Simulation summary

Q: What does GGA-PBE give for orthorhombic CrCuBa2F8 (Fmmm) (-0.75% biaxial strain in the (100) plane)?
A: The magnetic moment per atom is 0.38 μB/atom.

Task: estimate the revTPSS result for monoclinic PtCo2Fe (P2/m).
Answer: magnetic moment per atom 1.64 μB/atom

Task: estimate the DFT-LDA result for a sheet of MnSiS3.
Answer: magnetic moment per atom 0.48 μB/atom

Task: estimate the PBE+U result for triclinic MnNaO2 (P-1) (-3.6% biaxial strain in the (001) plane).
Answer: magnetic moment per atom 0.00 μB/atom

Q: What does MS2 give for matlockite-type NdOCl?
A: The magnetic moment per atom is 1.00 μB/atom.

Q: What does PBE+U give for tetragonal Ni2LiF6 (P4_2nm)?
A: The magnetic moment per atom is 0.56 μB/atom.

Task: estimate the PBEsol+U result for monoclinic VHfO4 (P2_1).
Answer: magnetic moment per atom 0.17 μB/atom

Task: estimate the DFT-LDA result for trigonal VInTe3 (P3m1) (+2% biaxial strain in the (0001) plane).
Answer: magnetic moment per atom 0.40 μB/atom

Task: estimate the GGA-PBE result for tetragonal Ni2CoFe3 (P4/mmm).
Answer: magnetic moment per atom 1.76 μB/atom

Q: What does vdW-DF give for monoclinic PtFeMn (Cm)?
A: The magnetic moment per atom is 0.00 μB/atom.

Task: estimate the AM05 result for NaCrN2 (I-42d) (+1.6% biaxial strain in the (001) plane).
Answer: magnetic moment per atom 0.21 μB/atom

Task: estimate the GGA-PBE result for rhombohedral CrTi4C5 (R-3m) (-0.5% biaxial strain in the (0001) plane).
Answer: magnetic moment per atom 0.02 μB/atom